Simulation summary

crystal	space group	method	remark	result
In4S	P-421c	DFT-PBE	-	near-Fermi-level density of states (DOS, window half-width ≈ 0.2 eV) 0.406 states/eV per atom
TaMo2N3	P-3m1	SCAN	-	near-Fermi-level density of states (DOS, window half-width ≈ 0.2 eV) 0.549 states/eV per atom
tetragonal ordered CrSe₀.₂₅Te₀.₇₅	#99	rev-vdW-DF2	not the ground state	near-Fermi-level density of states (DOS, window half-width ≈ 0.2 eV) 0.802 states/eV per atom; near-E_F spin polarization 46.40 %; max. atomic spin moment m_s 0.381 μB
Fe5Pd	P-3m1	DFT-PBE	-	near-Fermi-level density of states (DOS, window half-width ≈ 0.2 eV) 1.011 states/eV per atom; near-E_F spin polarization -62.57 %; max. atomic spin moment m_s 2.804 μB